Pt10SnPb (Pmmm), 1 + 1 superlattice
functional: PET-OMat-S (machine-learned potential)
V/N: 16.6 Å^3/atom

KNaNbCl2Br4 (C2/m), 2 + 2 superlattice
functional: PBEsol
mean density of states in a window of roughly ±0.4 eV centred on E_F: 0.767 states/eV per atom